First-principles data

## In3GaP2Sb2 (space group C2)
HSE06 results
ω_max(Γ) of the simulation cell: 335.4 cm^-1
In₂PSb–Ga₂PSb mixing energy (I4̄2d endmembers as reference): 8.100 meV/atom

## Li₄NCl (space group R3̄m), +0.5% biaxial strain in the (0001) plane
rev-vdW-DF2 results
conduction-band effective mass: 0.39 mₑ